First-principles data

Al1 Au1 Zr1 (#216) | GGA-PBEsol | wavenumber of the lowest-lying optical phonon at the Brillouin zone centre (negative if imaginary) 194.6 cm^-1
Au1 Cu1 Sn1 (#107) | GGA-PBEsol | G_VRH 25.65 GPa | E_Hill 71.42 GPa | stiffness matrix element C11 113.4 GPa | stiffness matrix element C12 97.98 GPa | stiffness matrix element C13 97.84 GPa | stiffness matrix element C33 229.0 GPa
Au2 Pd3 Zr1 (#65), -2% (001) biaxial strain | EAM (force field) (remark: without LO-TO splitting) | highest-frequency Γ mode without LO–TO splitting 195 cm^-1
Pt4 Ti3 (#139) | r2SCAN+rVV10 | average volume per atom 15.7 Å^3/atom
Sc3CoAl3Ge2 (P-62m) | GGA-PBEsol | wavenumber of the lowest-lying optical phonon at the Brillouin zone centre (negative if imaginary) 168.1 cm^-1 | ab-plane electron-phonon resistivity at 300 K 31.95 μΩ·cm | phonon contribution to the c-axis resistivity at 300 K 30.01 μΩ·cm | λep 0.210 | electron mean free path at 300 K 9.086 nm
Au2 Ga1 La1 Zn1 (#119), same cell size and shape as SrAu2ZnGa | HSE12s | electronic DOS in a window of about ±0.2 eV centered on the Fermi energy 0.581 states/eV per atom
ordered Na2Al0.5In0.5I3 (#12) | OFR2 | hole effective mass (harmonic mean over directions) 0.482 m_0 | mixing enthalpy with respect to Immm Na2AlI3 and Immm Na2InI3 0.347 meV/atom
Al1 Au1 Te2 (#122) | SOGGA | stiffness matrix element C33 74.06 GPa | stiffness matrix element C44 26.35 GPa | νH 0.351 | longitudinal wave velocity of the polycrystalline aggregate 3.532 km/s | polycrystalline transverse sound velocity 1.690 km/s | elastic Debye temperature θD 183.9 K
B1 Ga1 In1 P3 (#156) | GGA-PBEsol | elastic Debye temperature θD 412.1 K
HfPd2P2 (P-3m1) | HSE (remark: doubtful: it includes the strain energy of another functional's geometry) | heat of formation -0.88 eV per atom
Bi1 Hf4 Sb3 Zn4 (#107) | PET-OMAD-S (machine-learned potential) | G_VRH 39.62 GPa | E_Hill 102.5 GPa | Γ-point frequency of the computational cell's topmost phonon branch 184.8 cm^-1 | mixing enthalpy with respect to P4/nmm ZnHfBi and P4/nmm ZnHfSb 3.500 meV/atom | νH 0.293 | longitudinal wave velocity of the polycrystalline aggregate 3.628 km/s
Hf8Rh2AgAu (I4/mmm), -3% biaxial strain in the (110) plane, other dimensions held | GGA-PBEsol | electronic DOS in a window of about ±0.4 eV centered on the Fermi energy 0.574 states/eV per atom | strain energy 37.30 meV/atom | ⟨σ∥⟩ (tension positive) -11.11 GPa
K2 S3 Se1 Sn1 Th1 (#6) | GGA-PBEsol | calculated Eg 1.27 eV
TeSe2 (C2), -3% uniaxial strain along [010], other dimensions held | rVV10 (remark: doubtful: it relaxed to a cell whose proportions differ from the given one's by over 8%; without LO-TO splitting) | highest-frequency Γ mode without LO–TO splitting 166 cm^-1
MgHg3S2Se2 (Fmm2) | r²SCAN | heat of formation -0.56 eV per atom
CuMg2AlS4 (I-4) | r2SCAN+D4 (remark: without LO-TO splitting) | highest-frequency Γ mode without LO–TO splitting 444 cm^-1